Compound & Space group & Case & Method & Energy relative to the unstrained cell [meV/atom] & Mean in-plane stress, positive in tension [GPa] \\
\hline
ordered Mg₀.₇₅Zn₀.₂₅O & C2/m & under biaxial strain of +0.5% in the (001) plane & PET-OMat-S (machine-learned potential) & 0.434 & 1.427 \\